the gas-phase insertion RuCl2(CO)3 + SiH2 → Ru(SiH2Cl)Cl(CO)3 / ωB97X-D3(BJ) / Ru···Cl separation in the product after cleavage of this bond 3.63 Å / Mayer bond order of the broken Ru-Cl bond in the product 0.04 / new Ru–Si bond length in the product 2.30 Å / Mayer bond order (MBO) of the newly formed Ru–Si bond in the product 1.03 / new Si–Cl bond length in the product 2.07 Å / Mayer bond order (MBO) of the newly formed Si–Cl bond in the product 1.09
hydrogenated a-SiCN containing 21 atom % H (Si46N32C26H28 supercell), one HF molecule, lowest-energy solute site in one amorphous cell, centred 2.47 Å from the nearest atom of the solute-free host, minimum solute–host separation r(H–N) = 1.53 Å / rev-vdW-DF2 on r²SCAN+rVV10 geometries (remark: not checked against measurements; the glass is a bond-switching model; for the intact gas, which may also react with the glass) / E_sol (vs. free gas, < 0 if bound) -0.54 eV